| Crystal | System | Method | Remark | Quadrupole coupling C_Q of ¹⁷O [MHz] |
|---|---|---|---|---|
| low-density a-InGaZnO4 (ρ = 5.24 g/cm³) | O atom (bonded to 2 In and 2 Ga; to 2 In and 1 Ga without the defect; 2.61 Å from the defect) at an O vacancy holding one H (charge -1; as H on metal; the missing O was bonded to 1 In, 1 Ga and 1 Zn; nearest metals Ga at 1.7 Å, Zn at 1.9 Å, Zn at 2.9 Å, In at 3.2 Å and In at 3.6 Å) | LAK on r2SCAN geometries | such values missed their lab check; a learned potential made the glass; it may ionize in a larger cell; metals trap two of the electrons, and in HSE06 such forms are almost never as stable as charge +1 | 2.12 |